DFT results

HSE06 hybrid DFT predicts that Sn at the Hf position paired with W at the Hf position in m-hafnium dioxide (charge 0, spin 1, about C1 symmetry, nucleus: Hf with 7 O at 2.05 to 2.25 Å, 3.42 Å from the atom with the most spin) has a net unpaired spin inside the atomic Voronoi polyhedron of 0.005 electrons and a d-orbital spin population in the atom's PAW sphere of 0.004 electrons.
r2SCAN with half a core hole predicts that an O atom (neighbours Ga at 1.83 Å (which has 4 O), Zn at 1.92 Å (4 O), Zn at 1.92 Å (4 O); 3.45 Å from the defect) at an O vacancy (charge +2; the missing O was bonded to 4 Zn; nearest metals Zn at 2.2 Å, Zn at 2.5 Å, Zn at 2.6 Å, Ga at 3.3 Å and Ga at 3.6 Å) in amorphous In-Ga-Zn oxide (In:Ga:Zn = 1:1:2) (1 eV broadening, energy scale calibrated to ZnO's measured peak) (remark: not checked against measurements; a learned potential made the glass) has an O K-edge σ_abs at peak 1 of 2 of 1.28 Mb and a σ_abs at O K-edge peak 2 of 2 of 0.54 Mb.